Computed values

RPBE on r2SCAN geometries predicts that vacancy-mediated migration of Zr in scandium trialuminide (Al₃Sc) [No. 221] (starting from Zr_Al + V_Al, lowest-energy pair with Zr moved to the Sc site) (remark: not checked against measurements; the host rearranges differently round the pair and the lone vacancy) has a solute–vacancy binding enthalpy at 0 K (positive when the pair is bound) of 0.53 eV.
PBEsol on r2SCAN geometries predicts that V migration by the vacancy mechanism in Ti3SiC2 [P63/mmc] (on Si's site, paired with a vacancy of Si) (remark: not checked against measurements) has a solute–vacancy binding enthalpy at 0 K (positive when the pair is bound) of -0.02 eV.
optB86b-vdW on r2SCAN geometries gives vacancy-mediated migration of Rh in RuTi [No. 221] (replacing ruthenium, with a ruthenium-site vacancy as its partner) (remark: not checked against measurements) a solute–vacancy binding enthalpy at 0 K (positive when the pair is bound) of 0.07 eV.
optB86b-vdW on r2SCAN geometries gives vacancy-mediated migration of Sb in Ru₂Al₃ [No. 139] (starting from Sb_Ru + V_Ru, lowest-energy pair with Sb moved to the Al site) (remark: not checked against measurements; the host rearranges differently round the pair and the lone vacancy) a solute–vacancy binding enthalpy at 0 K (positive when the pair is bound) of 0.84 eV.
DFT (r2SCAN) gives vacancy-mediated migration of Sn in Ni₂Al₃ [No. 164] (replacing aluminum, with an aluminum-site vacancy as its partner) (remark: not checked against measurements; the host rearranges differently round the pair and the lone vacancy; in the lowest pair an atom of Ni has filled the Al vacancy and left its own site empty) a solute–vacancy binding enthalpy at 0 K (positive when the pair is bound) of 0.54 eV.
optB86b-vdW on r2SCAN geometries gives vacancy-mediated migration of Sb in zirconium monocarbide (ZrC) [No. 225] (replacing zirconium, with a zirconium-site vacancy as its partner) (remark: not checked against measurements) a solute–vacancy binding enthalpy at 0 K (positive when the pair is bound) of 2.77 eV.
PBEsol on r2SCAN geometries predicts that vacancy-mediated migration of Sb in purple gold (AuAl₂) [No. 225] (replacing aluminum, with an aluminum-site vacancy as its partner) (remark: not checked against measurements) has a solute–vacancy binding enthalpy at 0 K (positive when the pair is bound) of 0.54 eV.
PBEsol on r2SCAN geometries predicts that Mg migration by the vacancy mechanism in MoN [Pnma] (on Mo's site, paired with a vacancy of Mo, axes b < c < a) (remark: not checked against measurements; the perfect host can distort, which makes this less sure; a structure wasn't relaxed in its final electronic state) has a solute–vacancy binding enthalpy at 0 K (positive when the pair is bound) of 0.29 eV.
optB86b-vdW on r2SCAN geometries predicts that vacancy-mediated migration of Mo in hafnium diboride (HfB₂) [No. 191] (replacing hafnium, with a hafnium-site vacancy as its partner) (remark: not checked against measurements; may not be converged with the cell's size) has a solute–vacancy binding enthalpy at 0 K (positive when the pair is bound) of 0.57 eV.
RPBE on r2SCAN geometries predicts that Nb migration by the vacancy mechanism in Ta2AlC [P63/mmc] (on Al's site, paired with a vacancy of Al) (remark: not checked against measurements) has a solute–vacancy binding enthalpy at 0 K (positive when the pair is bound) of -0.07 eV.
PBEsol on r2SCAN geometries predicts that vacancy-mediated migration of Be in diniobium nitride (Nb₂N) [No. 162] (replacing niobium, with a niobium-site vacancy as its partner) (remark: not checked against measurements) has a solute–vacancy binding enthalpy at 0 K (positive when the pair is bound) of 0.30 eV.
DFT (r2SCAN) predicts that vacancy-mediated migration of W in ScAl [No. 221] (starting from W_Sc + V_Sc, lowest-energy pair with W moved to the Al site) (remark: not checked against measurements; the host rearranges differently round the pair and the lone vacancy) has a solute–vacancy binding enthalpy at 0 K (positive when the pair is bound) of 0.83 eV.
optB86b-vdW on r2SCAN geometries gives vacancy-mediated migration of Na in niobium diboride (NbB₂) [No. 191] (replacing niobium, with a niobium-site vacancy as its partner) (remark: not checked against measurements) a solute–vacancy binding enthalpy at 0 K (positive when the pair is bound) of 0.01 eV.
RPBE on r2SCAN geometries predicts that vacancy-mediated migration of Ta in vanadium aluminum carbide (V₂AlC) [No. 194] (replacing aluminum, with an aluminum-site vacancy as its partner) (remark: not checked against measurements) has a solute–vacancy binding enthalpy at 0 K (positive when the pair is bound) of 0.00 eV.
DFT (r2SCAN) predicts that vacancy-mediated migration of vanadium in tungsten semicarbide (W₂C) [No. 162] (replacing tungsten, with a tungsten-site vacancy as its partner) (remark: not checked against measurements) has a solute–vacancy binding enthalpy at 0 K (positive when the pair is bound) of -0.01 eV.
DFT (r2SCAN) gives vacancy-mediated migration of Sc in ditantalum nitride (Ta₂N) [No. 162] (replacing tantalum, with a tantalum-site vacancy as its partner) (remark: not checked against measurements) a solute–vacancy binding enthalpy at 0 K (positive when the pair is bound) of -0.01 eV.
RPBE on r2SCAN geometries gives Sc migration by the vacancy mechanism in Ti2AlC [P63/mmc] (on Al's site, paired with a vacancy of Al) (remark: not checked against measurements; a structure wasn't relaxed in its final electronic state) a solute–vacancy binding enthalpy at 0 K (positive when the pair is bound) of 0.01 eV.
optB86b-vdW on r2SCAN geometries predicts that vacancy-mediated migration of Sn in molybdenum monocarbide (MoC) [No. 187] (replacing carbon, with a carbon-site vacancy as its partner) (remark: not checked against measurements) has a solute–vacancy binding enthalpy at 0 K (positive when the pair is bound) of 0.36 eV.
PBEsol on r2SCAN geometries gives Li migration by the vacancy mechanism in NbN [P-6m2] (on Nb's site, paired with a vacancy of Nb) (remark: not checked against measurements) a solute–vacancy binding enthalpy at 0 K (positive when the pair is bound) of 0.50 eV.
optB86b-vdW on r2SCAN geometries predicts that vacancy-mediated migration of Fe in TiTaN₂ [No. 141] (atomically ordered alloy, impurity substituting for nitrogen and paired with a vacant nitrogen site) (remark: not checked against measurements) has a solute–vacancy binding enthalpy at 0 K (positive when the pair is bound) of 0.38 eV.
RPBE on r2SCAN geometries predicts that vacancy-mediated migration of W in IrAl [No. 221] (replacing aluminum, with an aluminum-site vacancy as its partner) (remark: not checked against measurements; may not be converged with the cell's size) has a solute–vacancy binding enthalpy at 0 K (positive when the pair is bound) of 0.40 eV.
PBEsol on r2SCAN geometries predicts that vacancy-mediated migration of Hf in nickel monoaluminide (NiAl) [No. 221] (starting from Hf_Ni + V_Ni, lowest-energy pair with Hf moved to the Al site) (remark: not checked against measurements; the host rearranges differently round the pair and the lone vacancy) has a solute–vacancy binding enthalpy at 0 K (positive when the pair is bound) of 0.35 eV.